First-principles data

r2SCAN+rVV10 run on C13H12O3 [P21] finished: atomic volume = 9 Å^3/atom
HSE06 run on Cs3AgCo2Cl8 [P-3m1] finished: maximum magnitude of the atomic-sphere moment μ(Co) = 2.57 μ_B
r2SCAN run on TiNb3C2As2 [P3m1] finished: PDOS(E_F) of titanium 3d orbitals per eV per atom of Ti = 0.46, PDOS(E_F) of niobium 4d orbitals per eV per atom of Nb = 0.41, PDOS(E_F) of carbon 2p orbitals per eV per atom of C = 0.057, PDOS(E_F) of arsenic 4s orbitals per eV per atom of As = 0.010, PDOS(E_F) of arsenic 4p orbitals per eV per atom of As = 0.11
r2SCAN+rVV10 run on K3NaZr2Te6 [C2/m] finished: ΔH_f = -1.2 eV atom⁻¹
r2SCAN+rVV10 run on La4AsTe2S [P2/m] finished: modulus of rigidity (G) = 36.9 GPa, modulus of elasticity in tension = 93.7 GPa, Poisson's coefficient ν = 0.27, ρ = 6.26 g/cm³, bulk modulus (K) = 67.9 GPa, universal anisotropy factor A_U = 1.9
r2SCAN run on LaAu5 [P6/mmm] finished: theoretical E_gap = 0.0 eV
r2SCAN run on RbY(TeO3)2 [Pnma] finished: theoretical E_gap = 3.5 eV
r2SCAN+rVV10 run on La5AuTe4 [I4/m] finished: d_NN(La–Au) = 3.07 Å, d_NN(La–Te) = 3.22 Å
r2SCAN+rVV10 run on C17H18N2OS [P-1] finished: effective mass of electrons at an angle of 9° to [110] = 2.7 m₀, effective mass of electrons at an angle of 4° to [1−10] = 7.8 m₀
r2SCAN run on Na6O(PO4)I [F-43m] finished: mean Bader charge on sodium atoms = 0.86 e, mean Bader charge on phosphorus atoms = 3.84 e, mean Bader charge on oxygen atoms = -1.63 e, mean Bader charge on iodine atoms = -0.86 e
r2SCAN run on NbWIr6 [P-6m2] finished: modulus of rigidity (G) = 206 GPa, modulus of elasticity in tension = 519 GPa, Poisson's coefficient ν = 0.26, ρ = 20.3 g/cm³, bulk modulus (K) = 360 GPa, universal anisotropy factor A_U = 0.07
r2SCAN run on ZrSb [Cmcm] finished: PDOS(E_F) of zirconium 4d orbitals per eV per atom of Zr = 1.02, PDOS(E_F) of antimony 5s orbitals per eV per atom of Sb = 0.010, PDOS(E_F) of antimony 5p orbitals per eV per atom of Sb = 0.17